formula & space group & case & functional & remark & result \\
\hline
Al2PAs & R3m & neutral As interstitial, 28-atom cell & PBEsol & doubtful & net spin magnetization integrated over the cell 0.371 μB; maximum spin magnetic moment on a single atom 0.065 μB \\
Au1 Pd1 Sn2(10-10) slab & P-3m1, #164 & film thickness 3.7 Å & PBE & - & specific surface energy 0.62 J m-2 \\
RhPb2 & I4/mcm & (101) surface, 6.6 Å film & PBEsol & - & average nearest-neighbor distance 2.744 Å; distance between the top and bottom atomic planes of the slab 5.009 Å; shortest interatomic contact 2.680 Å \\
C15 SrIr$_{2}$ & - & Ag$_\text{Ir}$, 1 out of 16 & PBEsol & - & substitution energy E$_{sub}$ -0.07 eV \\
MnP-type NiSi & Pnma & (001) surface, 11.0 Å film & PBE & - & density of electronic states g(E) within roughly 0.2 eV on either side of the Fermi level 0.388 states/eV per atom \\
PtPI & P3m1 & sheet, 4 layers & PW91 & doubtful & E$_{vac}$ − E$_{F}$ 4.27 eV \\
CoNiSi4 & Imma & neutral Si vacancy (next to 1 Co and 3 Ni), 24-atom cell & PBE & - & density of electronic states g(E) within roughly 0.4 eV on either side of the Fermi level 0.327 states/eV per atom \\
Ag1 Co2 Ta1(110) slab & Fm-3m, #225 & film thickness 8.5 Å & PBE & - & E$_{vac}$ − E$_{F}$ 4.65 eV \\
Br5 Cl1 Fe1 Mg2 & P3m1, #156 & neutral V$_\text{Mg}$ (next to 6 Br), periodic cell with 36 atoms & rVV10 & - & density of electronic states g(E) within roughly 0.4 eV on either side of the Fermi level 0.525 states/eV per atom; spin polarisation in the vicinity of the Fermi level -44.83 %; net spin magnetization integrated over the cell 15.28 μB; maximum spin magnetic moment on a single atom 3.530 μB \\
Hf2 S6 Zr1 & C2/m, #12 & 2D form, 1L nanosheet & PBE+D3(BJ) & - & calculated band gap 1.14 eV \\
O4 Ti1 W1 & Pmmm, #47 & - & SCAN & doubtful: it includes the strain energy of another functional's geometry & E$_{f}$ -2.61 eV atom⁻¹ \\
willemite-II silicon nitride & - & neutral V$_\text{N}$, nitrogen-rich, 28 atoms/cell & PBE & - & defect formation enthalpy ΔH$_{f}$ 5.17 eV \\